Calculated properties

We ran WC on CdHfN₂ [I4₁/amd] and found that its volume is 12.6 Å³ per atom.